When rhombohedral LaNi2RuGa4 (R-3m) is calculated with DFT (r2SCAN), the bulk modulus B_0 is 113 GPa.

We ran DFT (r2SCAN) on Ta4C2PS (P-6m2) and found that its bulk modulus B_0 is 229 GPa.

When orthorhombic ZrTaB3 (Cmcm) is calculated with DFT (r2SCAN), the bulk modulus B_0 is 268 GPa.

We ran DFT (r2SCAN) on orthorhombic Fe6ZnP4 (Amm2) and found that its bulk modulus B_0 is 123 GPa.

We ran r2SCAN+rVV10 on CaAsSe3 (P1) and found that its bulk modulus B_0 is 26 GPa.

We ran DFT (r2SCAN) on tetragonal Cu2AuZn (P4/mmm) and found that its bulk modulus B_0 is 149 GPa.

When trigonal Sc3Zn2Ga (P-3m1) is calculated with DFT (r2SCAN), the bulk modulus B_0 is 84 GPa.

When rhombohedral YMg2Au4Al (R-3m) is calculated with DFT (r2SCAN), the bulk modulus B_0 is 95 GPa.

When cubic In7GeIrO8 (F-43m) is calculated with DFT (r2SCAN), the bulk modulus B_0 is 134 GPa.

We ran DFT (r2SCAN) on rhombohedral La4MgZn2Ga (R-3m) and found that its bulk modulus B_0 is 45 GPa.

When NbIr8 (I4/mmm) is calculated with DFT (r2SCAN), the bulk modulus B_0 is 355 GPa.

We ran DFT (r2SCAN) on triclinic Ba5Sr4Ca3 (P-1) and found that its bulk modulus B_0 is 11 GPa.

We ran DFT (r2SCAN) on orthorhombic CuSbS (Pmn2_1) and found that its bulk modulus B_0 is 78 GPa.

We ran DFT (r2SCAN) on Tl-2212 (Tl2Ba2CaCu2O8) and found that its bulk modulus B_0 is 90 GPa. When Tl2Ba2CaCu2O8 (I4/mmm) is measured, the bulk modulus is 120 GPa (adiabatic).

When monoclinic La3SbTe2 (C2/c) is calculated with r2SCAN+rVV10, the bulk modulus B_0 is 59 GPa.

We ran DFT (r2SCAN) on orthorhombic Bi2MnRhO8 (Cmmm) and found that its bulk modulus B_0 is 179 GPa.

When BaSrMg2Ge2 (P4mm) is calculated with DFT (r2SCAN), the bulk modulus B_0 is 39 GPa.

When orthorhombic ordered Sr0.5Ca0.5HfO3 (Pmc2_1) is calculated with DFT (r2SCAN), the bulk modulus B_0 is 167 GPa.

When high-temperature tetragonal La2NiO4 is calculated with r2SCAN+U, the bulk modulus B_0 is 160 GPa.

When monoclinic C13H8Cu2N3O4 (Cc) is calculated with r2SCAN+rVV10, the bulk modulus B_0 is 37 GPa.

When tetragonal Ge (P4_32_12) is calculated with DFT (r2SCAN), the bulk modulus B_0 is 63 GPa. Experiment gives it a bulk modulus of 76 GPa (Ge-III, st12, pressure derivative fixed at 5, compression).

When hexagonal Nb4GaC3 (P6_3/mmc) is calculated with DFT (r2SCAN), the bulk modulus B_0 is 231 GPa.

We ran DFT (r2SCAN) on tetragonal Mg2In8Ga (P4/mmm) and found that its bulk modulus B_0 is 44 GPa.

When tetragonal Ca2Cu4Ga3Si (P-4m2) is calculated with DFT (r2SCAN), the bulk modulus B_0 is 83 GPa.

We ran DFT (r2SCAN) on rhombohedral Mg2SbN (R-3m) and found that its bulk modulus B_0 is 80 GPa.

When trigonal Ba3Ir2H12 (P-3m1) is calculated with DFT (r2SCAN), the bulk modulus B_0 is 37 GPa.

We ran DFT (r2SCAN) on Sc3Zr (P21/m) and found that its bulk modulus B_0 is 64 GPa.

When triclinic CaGd4O7 (P-1) is calculated with DFT (r2SCAN), the bulk modulus B_0 is 132 GPa.

When tetragonal CaMnSi (P4/nmm) is calculated with r2SCAN+rVV10, the bulk modulus B_0 is 60 GPa.

When orthorhombic Pd2Ga (Pnma) is calculated with DFT (r2SCAN), the bulk modulus B_0 is 166 GPa.

We ran r2SCAN+rVV10 on CrPSe3S (C2/m) and found that its bulk modulus B_0 is 29 GPa.

We ran DFT (r2SCAN) on orthorhombic Sr2Pt2Au (Immm) and found that its bulk modulus B_0 is 83 GPa.